DFT results

## ZnSe, substitutional P on the Zn site (P(Zn)), charge state +1, free-carrier scattering neglected, defect concentration 1 × 10²⁰ cm⁻³
PBEsol (partly with r²SCAN force constants) + T-matrix and Boltzmann transport results
remark: the same calculation in r2SCAN missed its lab check on dopants that give free carriers; the defect's scattering is probably a little low; from a small supercell, whose images affect the defect strongly
mean phonon-defect scattering rate at 0.5 THz (force-constant perturbation only): 1.3 ns⁻¹
mean phonon-defect scattering rate at 1 THz (force-constant perturbation only): 94 ns⁻¹
mean phonon-defect scattering rate at 1.5 THz (force-constant perturbation only): 100 ns⁻¹
mean phonon-defect scattering rate at 2 THz (force-constant perturbation only): 42 ns⁻¹
mean phonon-defect scattering rate at 3 THz (force-constant perturbation only): 18 ns⁻¹

## ZnInGaO4 (space group R3m, No. 160), substitutional vanadium on the In site, modeled as ordered, q = +2 defects at 1E20/cm³, no phonon scattering by electrons or holes
r²SCAN + T-matrix and Boltzmann transport results
remark: this method missed its lab check on dopants that give free carriers; the defect's scattering is probably a little low; the change in the bonds probably reaches beyond the atoms calculated; the real, disordered material conducts heat much less well
mean phonon-defect scattering rate at 1 THz (force-constant perturbation only): 0.99 ns⁻¹
mean phonon-defect scattering rate at 1.5 THz (force-constant perturbation only): 6.6 ns⁻¹

## Ge, substitutional Na impurity (Na(Ge)), 1E20 defects/cm3 of charge -3, Na shifted off its lattice site (interstitial-like, adjacent vacancy), phonon scattering by carriers not included
r²SCAN + T-matrix and Boltzmann transport results
remark: this method missed its lab check on dopants that give free carriers; rough, as an atom is too loosely held to be harmonic
mean phonon-defect scattering rate at 0.5 THz (force-constant perturbation only): 0.25 ns⁻¹
mean phonon-defect scattering rate at 1 THz (force-constant perturbation only): 6.0 ns⁻¹
mean phonon-defect scattering rate at 1.5 THz (force-constant perturbation only): 170 ns⁻¹
mean phonon-defect scattering rate at 2 THz (force-constant perturbation only): 130 ns⁻¹
mean phonon-defect scattering rate at 3 THz (force-constant perturbation only): 100 ns⁻¹
mean phonon-defect scattering rate at 4 THz (force-constant perturbation only): 190 ns⁻¹

## InN, substitutional Ta on the In site (Ta(In)), charge state +2, free-carrier scattering neglected, defect concentration 1 × 10²⁰ cm⁻³
HSE06 (partly with r²SCAN force constants) + T-matrix and Boltzmann transport results
remark: the same calculation in r2SCAN missed its lab check on dopants that give free carriers; the defect's scattering is probably a little low; from a small supercell, whose images affect the defect strongly
mean phonon-defect scattering rate at 0.5 THz (force-constant perturbation only): 0.0061 ns⁻¹
mean phonon-defect scattering rate at 1 THz (force-constant perturbation only): 0.11 ns⁻¹
mean phonon-defect scattering rate at 1.5 THz (force-constant perturbation only): 0.73 ns⁻¹
mean phonon-defect scattering rate at 2 THz (force-constant perturbation only): 2.9 ns⁻¹
mean phonon-defect scattering rate at 3 THz (force-constant perturbation only): 26 ns⁻¹
mean phonon-defect scattering rate at 4 THz (force-constant perturbation only): 46 ns⁻¹

## monoclinic HfO2 (space group P21/c, No. 14), substitutional Co on the Hf site (Co(Hf)), charge state -2, 3 unpaired electrons, free-carrier scattering neglected, defect concentration 1 × 10²⁰ cm⁻³
r²SCAN + T-matrix and Boltzmann transport results
remark: this method missed its lab check on dopants that give free carriers; the defect's scattering is probably a little low; leaves out scattering by the defect's spin or reorientation; the host's anharmonic force constants fit less well than usual
mean phonon-defect scattering rate at 1.5 THz (force-constant perturbation only): 5.5 ns⁻¹
mean phonon-defect scattering rate at 2 THz (force-constant perturbation only): 50 ns⁻¹
mean phonon-defect scattering rate at 3 THz (force-constant perturbation only): 83 ns⁻¹
mean phonon-defect scattering rate at 4 THz (force-constant perturbation only): 64 ns⁻¹
mean phonon-defect scattering rate at 6 THz (force-constant perturbation only): 79 ns⁻¹
mean phonon-defect scattering rate at 8 THz (force-constant perturbation only): 80 ns⁻¹

## 3C-SiC (space group F-43m, No. 216), substitutional Ga on the C site (Ga(C)), charge state +1, 2 unpaired electrons, free-carrier scattering neglected, defect concentration 1 × 10²⁰ cm⁻³
PBEsol (partly with r²SCAN force constants) + T-matrix and Boltzmann transport results
remark: the same calculation in r2SCAN missed its lab check on dopants that give free carriers; the defect's scattering is probably a little low; leaves out scattering by the defect's spin or reorientation; rough, as its electronic state depends on the k-points; sensitive to a small gap between the defect's levels
mean phonon-defect scattering rate at 2 THz (force-constant perturbation only): 1.0 ns⁻¹
mean phonon-defect scattering rate at 3 THz (force-constant perturbation only): 7.4 ns⁻¹
mean phonon-defect scattering rate at 4 THz (force-constant perturbation only): 43 ns⁻¹
mean phonon-defect scattering rate at 6 THz (force-constant perturbation only): 300 ns⁻¹
mean phonon-defect scattering rate at 8 THz (force-constant perturbation only): 210 ns⁻¹
mean phonon-defect scattering rate at 12 THz (force-constant perturbation only): 130 ns⁻¹

## MgO, substitutional Bi on the Mg site (Bi(Mg)), charge state +3, free-carrier scattering neglected, defect concentration 1 × 10²⁰ cm⁻³
r²SCAN + T-matrix and Boltzmann transport results
remark: this method missed its lab check on dopants that give free carriers; the defect's scattering is probably a little low
mean phonon-defect scattering rate at 2 THz (force-constant perturbation only): 0.29 ns⁻¹
mean phonon-defect scattering rate at 3 THz (force-constant perturbation only): 1.5 ns⁻¹
mean phonon-defect scattering rate at 4 THz (force-constant perturbation only): 3.9 ns⁻¹
mean phonon-defect scattering rate at 6 THz (force-constant perturbation only): 21 ns⁻¹
mean phonon-defect scattering rate at 8 THz (force-constant perturbation only): 140 ns⁻¹
mean phonon-defect scattering rate at 12 THz (force-constant perturbation only): 240 ns⁻¹

## β-Ga2O3 (space group C2/m, No. 12), substitutional Mn on the Ga site (Mn(Ga)), octahedrally coordinated Ga site, +1 charge state, spin with 3 unpaired electrons, without carrier scattering, 1e20 cm⁻³ defects
r²SCAN + T-matrix and Boltzmann transport results
remark: this method missed its lab check on dopants that give free carriers; the defect's scattering is probably a little low; leaves out scattering by the defect's spin or reorientation
mean phonon-defect scattering rate at 1.5 THz (force-constant perturbation only): 0.34 ns⁻¹
mean phonon-defect scattering rate at 2 THz (force-constant perturbation only): 1.5 ns⁻¹
mean phonon-defect scattering rate at 3 THz (force-constant perturbation only): 6.7 ns⁻¹
mean phonon-defect scattering rate at 4 THz (force-constant perturbation only): 26 ns⁻¹
mean phonon-defect scattering rate at 6 THz (force-constant perturbation only): 30 ns⁻¹

## cubic diamond (C), substitutional Re impurity (Re(C)), charge state +1, 2 unpaired electrons, free-carrier scattering neglected, defect concentration 1 × 10²⁰ cm⁻³
PBEsol (partly with r²SCAN force constants) + T-matrix and Boltzmann transport results
remark: the same calculation in r2SCAN missed its lab check on dopants that give free carriers; leaves out scattering by the defect's spin or reorientation; from a small supercell, whose images affect the defect strongly
mean phonon-defect scattering rate at 4 THz (force-constant perturbation only): 0.70 ns⁻¹
mean phonon-defect scattering rate at 6 THz (force-constant perturbation only): 4.0 ns⁻¹
mean phonon-defect scattering rate at 8 THz (force-constant perturbation only): 16 ns⁻¹
mean phonon-defect scattering rate at 12 THz (force-constant perturbation only): 300 ns⁻¹
mean phonon-defect scattering rate at 16 THz (force-constant perturbation only): 200 ns⁻¹
mean phonon-defect scattering rate at 24 THz (force-constant perturbation only): 110 ns⁻¹

## zinc-blende GaSb (space group F-43m), interstitial Zn, neutral, 1e20 defects/cm³
PBEsol (partly with r²SCAN force constants) + T-matrix and Boltzmann transport results
remark: the same calculation in r2SCAN missed its lab check; from a small supercell, whose images affect the defect strongly; the host's gap nearly or wholly closes in this functional
mean phonon-defect scattering rate at 0.5 THz (force-constant perturbation only): 0.14 ns⁻¹
mean phonon-defect scattering rate at 1 THz (force-constant perturbation only): 7.5 ns⁻¹
mean phonon-defect scattering rate at 1.5 THz (force-constant perturbation only): 55 ns⁻¹
mean phonon-defect scattering rate at 2 THz (force-constant perturbation only): 40 ns⁻¹
mean phonon-defect scattering rate at 3 THz (force-constant perturbation only): 15 ns⁻¹